In experiments on ScYO3 (phase not stated), the band gap is 5.8 eV (film, co-sputtered on Ge). PBE0 gives rhombohedral ScYO$_3$ (space group #161) (-1.5% uniaxial deformation along [0001]) a theoretical E$_{gap}$ of 6.8 eV.
GW (G0W0@PBEsol) predicts that K2NiF4-type Ba$_2$ZrO$_4$ has a theoretical E$_{gap}$ of 4.8 eV.